Computed values

| compound | case | functional | remark | lowest segregation energy, referenced to a substitutional site in bulk CuAl2 (negative values favour segregation) [eV] |
|---|---|---|---|---|
| Cu substituting for Al at the Σ5 (310)[001] symmetric tilt grain boundary in θ-CuAl2 | one antisite atom per 0.91 nm² | DFT (r2SCAN) | not checked against measurements | -0.58 |